Simulation summary

With DFT-HSE06, we obtain for AuCaGaZn2 (No. 107) (remark: without LO-TO splitting) a highest optical phonon frequency at Γ of 191 cm-1.
Calculations on FeGeMn (No. 59) with DFT (LDA) yield a MAE density (easy axis if positive) of -0.627 MJ/m³, an orbital part of the moment on the most strongly magnetic element of 0.034 Bohr magnetons, a Voigt-Reuss-Hill Poisson ratio ν_VRH of 0.340, a longitudinal sound speed in the polycrystalline material of 5.422 km s⁻¹, a transverse elastic wave velocity in the polycrystal of 2.668 km s⁻¹ and a θD^el of 388.8 K.
Calculations on MoS2Te2Ti (No. 156) with DFT (LDA) (remark: doubtful: it includes the strain energy of another functional's geometry) yield an E_form of -0.80 eV/atom.
Calculations on HfN3Ti2 (No. 12) (+1% biaxial strain parallel to (010)) with DFT-r2SCAN yield a DOS near EF (about ±0.4 eV) of 0.389 states/eV per atom, a strain energy of 3.669 meV/atom and a mean in-plane stress (negative in compression) of 5.815 GPa.
With GW (G₀W₀@r2SCAN), we obtain for Ag2In2Te3S (C2) a calculated direct gap Eg,dir of 0.947 eV.
With HSEsol+SOC, we obtain for Al2Mg2Tl (No. 10) a calculated band gap Eg of 0.00 eV.
Calculations on Co3Ni2Pt (No. 10) (under uniaxial strain of +2.25% in the [010] direction, other dimensions fixed) with DFT-HSE06 yield a DOS near EF (about ±0.2 eV) of 0.294 states/eV per atom, a spin polarization ratio near the Fermi energy of -31.31 % and a largest single-site spin moment (m_max) of 2.253 Bohr magnetons.
With HISS, we obtain for C10H10Br2N2 (No. 2) (external pressure of 1 GPa) a calculated direct gap Eg,dir of 2.442 eV.
With DFT-PBEsol, we obtain for AgAlSiO4 (I-4) an elastic tensor component C33 of 117.2 GPa, an elastic tensor component C44 of 37.27 GPa, a Voigt-Reuss-Hill Poisson ratio ν_VRH of 0.335, a longitudinal sound speed in the polycrystalline material of 5.677 km s⁻¹, a transverse elastic wave velocity in the polycrystal of 2.826 km s⁻¹ and a θD^el of 397.2 K.
Calculations on Cd3SSe2 (No. 156) with DFT-r2SCAN yield an average electron effective mass of 0.11 m0.
With DFT-HSE06, we obtain for Mo3S2Te6Ti (No. 156) a calculated band gap Eg of 0.00 eV.
Calculations on Ir5W (No. 38) (-2.4% biaxial strain parallel to (100)) with DFT-r2SCAN yield a DOS near EF (about ±0.2 eV) of 0.780 states/eV per atom, a strain energy of 40.71 meV/atom and a mean in-plane stress (negative in compression) of -19.67 GPa.